DFT results

1. SiC (F-43m), As on C's site at the extrinsic stacking fault on (111), charge +1: r2SCAN (remark: not checked against measurements) dopant segregation energy at the site closest to the fault plane, taken from the side of the polar fault with the lower dopant energy, negative values meaning segregation is favored 0.077 eV, dopant segregation energy at the most favorable site near the fault, taken from the side of the polar fault with the lower dopant energy, negative values meaning segregation is favored 0.015 eV
2. hexagonal ruthenium metal (P6_3/mmc), substitutional P on the Ru site at the maximum of the generalized stacking fault energy (GSFE) curve for 1/3[1-100] slip on the (0001) plane: r2SCAN (remark: not checked against measurements) segregation energy at the site closest to the fault plane (negative = bound) -0.676 eV, change in fault energy per 1% of sites, estimated for a dilute random solid solution -30.5 mJ/m²